First-principles data

1. gaseous VO(OMe)3, name: trimethoxooxovanadium: binary-encounter-Bethe (BEB) theory on Hartree-Fock orbitals with an ωB97M-V threshold (remark: not checked against measurements; Hartree-Fock's electronic state may differ from DFT's) total electron ionization cross section at 12 eV 0.185 Å², total electron ionization cross section at 15 eV 1.09 Å², total electron ionization cross section at 20 eV 3.95 Å², total electron ionization cross section at 30 eV 9.26 Å², total electron ionization cross section at 50 eV 14.4 Å², total electron ionization cross section at 70 eV 16.1 Å²
2. gaseous SiHMe(OEt)2, name: diethoxy(methyl)silane (DEMS): binary-encounter-Bethe (BEB) theory on Hartree-Fock orbitals with an ωB97M-V threshold (remark: not checked against measurements) total electron ionization cross section at 12 eV 0.221 Å², total electron ionization cross section at 15 eV 1.38 Å², total electron ionization cross section at 20 eV 5.34 Å², total electron ionization cross section at 30 eV 11.8 Å², total electron ionization cross section at 50 eV 17.5 Å², total electron ionization cross section at 70 eV 19.0 Å²